Calculated properties

[r2SCAN] Au1 Co2 Zr2 in P4/mbm, no. 127, neutral missing Co atom, vs. pure elements, 30 atoms/cell: formation energy = 0.09 eV
[r2SCAN+rVV10] Ge1 Ni3 in P63/mmc, no. 194, neutral Ni-on-Ge antisite, Ni-rich environment, 24 atoms per supercell: formation energy = 0.54 eV
[HSE06] Ge2 Sn3 in Cm, no. 8, neutral missing Sn atom (site 2 of 6), Ge-rich environment, 30 atoms per supercell (remark: doubtful: it includes the strain energy of another functional's geometry): formation energy = 2.47 eV
[HSE06] InAl5N5P in Cm, neutral H interstitial, 36-atom cell, from the pure elements (remark: doubtful: it includes the strain energy of another functional's geometry): formation energy = 2.40 eV
[r2SCAN+SOC] C6 Nb1 Si3 Ta2 in P3m1, no. 156, neutral Nb-on-Si antisite (site 1 of 3), vs. pure elements, 36 atoms/cell (remark: doubtful: it includes the strain energy of another functional's geometry): formation energy = 0.83 eV
[PET-OMAD-S (machine-learned potential)] Al1 S8 Ta4 in I-4m2, no. 119, neutral missing S atom (3-fold site), vs. pure elements, 26 atoms/cell: formation energy = 3.73 eV
[rVV10] Hf2 S3 Se3 Ta1 in P3m1, no. 156, neutral S-on-Hf antisite (site 1 of 2), vs. pure elements, 36 atoms/cell: formation energy = 5.18 eV
[LDA] Co1 Sn2 Zr6 in P-62m, no. 189, neutral missing Zr atom (14-fold site), vs. pure elements, 27 atoms/cell (remark: doubtful: it includes the strain energy of another functional's geometry): formation energy = 3.49 eV
[r2SCAN+SOC] CaLa5Au6 in C2/m, neutral Ca interstitial, 24-atom cell, from the pure elements (remark: doubtful: it includes the strain energy of another functional's geometry): formation energy = 1.76 eV
[HSE06] Cd4 Ge1 O8 Sn1 in C2/m, no. 12, neutral missing O atom (next to 3 Cd and 1 Sn), vs. pure elements, 28 atoms/cell: formation energy = 3.11 eV
[PET-OMat-S (machine-learned potential)] Ag2 Ba8 Pt1 Rh1 in P2/m, no. 10, neutral missing Ba atom (next to 2 Ag and 1 Rh), vs. pure elements, 24 atoms/cell: formation energy = 1.61 eV
[PBEsol] Al3 Ge2 Mn1 Y3 in P-62m, no. 189, neutral missing Al atom, vs. pure elements, 27 atoms/cell (remark: not the ground state): formation energy = 2.32 eV